DFT results

r²SCAN run on Rb2CaCdF6 [P4/mcc, No. 124] finished: clamped-ion permittivity ε_∞ computed with the r2SCAN functional = 2.18
r²SCAN run on KAg2SbS4 [I-42m, No. 121] finished: clamped-ion permittivity ε_∞ computed with the r2SCAN functional = 6.07
r²SCAN run on YCuTe2 [P-3m1] finished: clamped-ion permittivity ε_∞ computed with the r2SCAN functional = 9.48
r²SCAN run on Zn4In8Se15S [R3m, No. 160] finished: clamped-ion permittivity ε_∞ computed with the r2SCAN functional = 8.20
r²SCAN run on SbSiAs4Te3 [P-3, No. 147] finished: clamped-ion permittivity ε_∞ computed with the r2SCAN functional = 10.93
r²SCAN run on SrY2Ga2O5S2 [I4/mmm, No. 139] finished: clamped-ion permittivity ε_∞ computed with the r2SCAN functional = 5.05
r²SCAN run on Ag4SiO4 [P42/n, No. 86] finished: clamped-ion permittivity ε_∞ computed with the r2SCAN functional = 5.31
r²SCAN run on GaO [Pbca, No. 61] finished: clamped-ion permittivity ε_∞ computed with the r2SCAN functional = 4.22
r²SCAN run on Ba2HoGaSe5 [Cmc21, No. 36] finished: clamped-ion permittivity ε_∞ computed with the r2SCAN functional = 5.79
r²SCAN run on ZnSO4 [Pna21, No. 33] finished: clamped-ion permittivity ε_∞ computed with the r2SCAN functional = 2.72
r²SCAN run on Mg5TeSe3S [P3m1, No. 156] finished: clamped-ion permittivity ε_∞ computed with the r2SCAN functional = 6.00
r²SCAN run on Na3Mg4CdOF11 [Pm, No. 6] finished: clamped-ion permittivity ε_∞ computed with the r2SCAN functional = 2.17